{"formula": "V_O–2H complex near the Al2O3/In0.5Ga0.5As(110) interface", "case": "0.3 Å into the amorphous Al2O3 from interface 1, the upper (110) face of In0.5Ga0.5As against Al2O3", "xc": "HSE06 hybrid DFT", "remark": "one site in one model", "integrated spin density in charge state +1 [μB]": 1, "largest atomic Hirshfeld spin population, on As, charge state +1 [μB]": 0.72}
{"formula": "C on Si's site near the interface of nitrided SiO2 on the polar faces of 4H-SiC", "case": "1.1 Å into the 4H-SiC from interface 2, the C face, (000-1), of 4H-SiC against nitrided SiO2, at a site bonded to 2 C + 2 N", "xc": "HSE06 hybrid DFT", "remark": "one site in one model", "integrated spin density in charge state -3 [μB]": 1, "shortest bond distance from the C atom, to a neighboring C, charge state -3 [Å]": 1.303, "net atomic charge on the C atom from IAO population analysis, charge state -3 [e]": -0.01, "largest atomic Hirshfeld spin population, on C, charge state -3 [μB]": 0.37}
{"formula": "an O vacancy with added S near the interface of amorphous HfO2 on amorphous In2O3", "case": "0.0 Å into the amorphous HfO2 from interface 1", "xc": "HSE06 hybrid DFT", "remark": "one site in one model", "integrated spin density in charge state +1 [μB]": 1, "d(S–In), shortest bond of the S atom, q = +1 [Å]": 2.510, "net atomic charge on the S atom from IAO population analysis, charge state +1 [e]": -0.21, "largest atomic Hirshfeld spin population, on S, charge state +1 [μB]": 0.40}
{"formula": "C on O's site with added H near the interface of amorphous SiO2 on amorphous InGaZnO4 (model 2)", "case": "3.4 Å into the amorphous InGaZnO4 from interface 2", "xc": "HSE06 hybrid DFT", "remark": "one site in one model; the passivant doesn't stay bonded at the defect; its depth differs with its charge", "integrated spin density in charge state +5 [μB]": 0.00}
{"formula": "near-interface N_O in an a-Al2O3/a-InGaZnO4 stack", "case": "1.8 Å into the amorphous InGaZnO4 from interface 2, at a site bonded to 2 In + 2 Zn", "xc": "HSE06 hybrid DFT", "remark": "one site in one model", "integrated spin density in charge state +5 [μB]": 0.00, "d(N–O), shortest bond of the N atom, q = +5 [Å]": 1.218, "net atomic charge on the N atom from IAO population analysis, charge state +5 [e]": 0.21}